Calculated properties

Crystal, Symmetry, Functional, Result
Ti3BeGe4Sb2, Cmcm, r2SCAN, V/N 17.4 A^3/atom
RuSi2O6, P42/mnm, r2SCAN, incompressibility 296 GPa